First-principles data

When the reaction Si-H* + HfCl4 → Si-HfCl3* + HCl (ligand exchange on a hydrogen-ended surface) on 4H-SiC(0001), with one H on each top Si atom (periodic surface cell, 0.98 nm²) is calculated with ωB97M-V//r²SCAN+rVV10 (remark: not checked against measurements; on the hexagonally stacked one of this polytype's two terraces), the activation barrier relative to the adsorbed state is 2.90 eV, the transition-state energy relative to the separated reactants is 2.50 eV, the reverse reaction barrier relative to the adsorbed product state is 0.62 eV and the E$_a$,overall incl. desorption (largest energy increase from any state to a later one) is 2.90 eV.
We ran r²SCAN+rVV10 on the reaction PH3(g) → PH2* + H* (dissociative adsorption) at the two atoms of one dimer (bare Si and bare Si) on otherwise H-covered Si(001) with a (2×1) reconstruction (periodic surface cell, 2.36 nm²) (remark: this method missed its lab check on barriers) and found that its activation barrier relative to the adsorbed state is 0.58 eV, its transition-state energy relative to the separated reactants is -0.51 eV and its activation energy for the back reaction is 1.98 eV.
We ran ωB97M-V//r²SCAN+rVV10 on the ligand transfer O* + TiF4 → O-TiF3* + F*, which hands F to a top Hf atom (originally bonded to 6 O) on bare monoclinic HfO2(-111) (1.31 nm² cell) (remark: not checked against measurements; a higher saddle may lie on the way; the barrier may be largely the molecule's release from another site) and found that its activation barrier relative to the adsorbed state is 0.33 eV, its transition-state energy relative to the separated reactants is -2.74 eV, its energy barrier for the back reaction is 0.10 eV and its overall energy barrier (largest energy rise from any state to any later state) is 0.33 eV.
We ran r²SCAN+rVV10 on the reaction C6H6 → C6H5* + H* (by C-H scission, on the surface's metal atoms) on TiN(100) (clean surface) (simulation cell cross-section 1.16 nm²) (remark: this method missed its lab check on barriers; its electronic state is in doubt) and found that its activation energy from the adsorbed state is 1.88 eV and its transition-state energy relative to the separated reactants is 1.09 eV.